{"compound": "MgLa2ZrO6", "space_group": "R3", "method": "HSE06 hybrid DFT", "theoretical E_gap [eV]": 6.17}
{"compound": "magnesium tin nitride", "space_group": "#122", "system": "+2% uniaxial strain along [100], other dimensions held", "method": "r2SCAN meta-GGA", "strain energy per atom [meV per atom]": 2.797, "axial stress under uniaxial loading (tensile positive) [GPa]": 3.512}